Computed values

film of NiMnSb(110) (F-43m) on ScAl3N4(010) (Cm) [wurtzite (11-20)] | r2SCAN+rVV10 with HSE06 band edges (remark: this method failed a lab check: a barrier's change between two metals on one substrate) | Φ_Bn 2.52 eV | Φ_Bp 2.52 eV
Ru/GaP(110) interface | r2SCAN with HSE06 band edges (remark: this method failed a lab check: a barrier's change between two contacts on one III–V crystal; this method failed a lab check: a barrier's change between two nitrides or other such compounds on Si or Ge) | Φ_Bn 1.11 eV | Φ_Bp 1.12 eV
film of WSi2(001) (I4/mmm) on GeTe(11-20) (R3m) | r2SCAN+rVV10 with HSE06 band edges (remark: this method failed a lab check: a barrier's change between two metals on one substrate) | Φ_Bn 0.59 eV
AuAl2 on Ge(001) | r2SCAN with HSE06 band edges (remark: this method failed its lab check) | Φ_Bn 0.69 eV | Φ_Bp -0.04 eV
film of Rh(111) (Fm-3m) on AlAs(111)A (F-43m) | r2SCAN+rVV10 with HSE06 band edges (remark: this method failed a lab check: a barrier's change between two metals on one substrate) | Φ_Bn 1.12 eV | Φ_Bp 0.86 eV
P4/mmm MnIr(101) on P21/c La2Si2O7(001) | r2SCAN+rVV10 with HSE06 band edges (remark: this method failed a lab check: a barrier's change between two metals on one substrate) | Φ_Bn 3.05 eV | Φ_Bp 3.90 eV
amorphous Zr0.7Hf0.3O1.22N0.52 on 4H-SiC | r2SCAN with hybrid band edges (remark: a learned potential made the glass; this method failed a lab check: barrier for electrons) | conduction band lineup (Zr0.7Hf0.3O1.22N0.52 measured from 4H-SiC) -0.319 eV
Lu3Si5/Si(100) interface, with Al segregated at the interface | r2SCAN with HSE06 band edges (remark: this method failed its lab check) | Φ_Bn 0.08 eV | Φ_Bp 1.04 eV
CaO(001)–Bi(0001) interface | r2SCAN+rVV10 with HSE06 band edges | Φ_Bn 3.82 eV
TixSn1−xO2 (x = 0.9)/GaN | r2SCAN with hybrid band edges (remark: a learned potential made the glass; this method failed a lab check: barrier for electrons) | conduction band lineup (Ti0.9Sn0.1O2 measured from GaN) 0.514 eV
Er3Si5/Si(110) interface, with Se segregated at the interface | r2SCAN with HSE06 band edges (remark: this method failed its lab check; 4f levels left out) | Φ_Bn 0.36 eV | Φ_Bp 0.76 eV
MgO(001)–Au(001) interface | r2SCAN+rVV10 with HSE06 band edges | Φ_Bn 4.27 eV
Co/InAlAs2(110) interface | r2SCAN with HSE06 band edges (remark: this method failed a lab check: a barrier's change between two contacts on one III–V crystal; this method failed a lab check: a barrier's change between two nitrides or other such compounds on Si or Ge) | Φ_Bn 0.53 eV | Φ_Bp 0.83 eV
ErPt2/SiGe(100) interface | r2SCAN with HSE06 band edges (remark: this method failed its lab check; 4f levels left out) | Φ_Bn 0.54 eV | Φ_Bp 0.49 eV
film of ZrSiSe(001) (P4/nmm) on NiO(100) (Fm-3m) | r2SCAN+rVV10 with HSE06 band edges (remark: this method failed a lab check: a barrier's change between two metals on one substrate) | Φ_Bn 3.34 eV | Φ_Bp 1.29 eV
film of Y5Ge3(10-10) (P63/mcm) on La2Hf2O7(110) (Fd-3m) | r2SCAN+rVV10 with HSE06 band edges (remark: this method failed a lab check: a barrier's change between two metals on one substrate) | Φ_Bn 1.42 eV | Φ_Bp 4.48 eV